Computed values

Within DFT-PBEsol, TiHfC₂ in P3m1, no. 156 is found to have a mass density of 7.798 g/cc, an average nearest-neighbor distance of 2.148 Å, a unit cell dimension a of 3.719 Å, a length of lattice vector c of 4.451 Å and a Hf-site bond length averaged over the 4 nearest neighbours of 2.164 Å.